Calculated properties

Compound; Symmetry; Case; Method; Cleavage energy [J/m²]
In4Te2SeS; Pm; sheet, 2 layers; PBE+D3(BJ); 0.30
Hf2S3Se; Cm, #8; 2D sheet, 2 layers thick; PBEsol+D3(BJ); 0.68